LiHg2InSe2S2 in P-4, +2% biaxial strain in the (001) plane; PET-OMAD-S (machine-learned potential); cell volume per atom 25.6 A^3/atom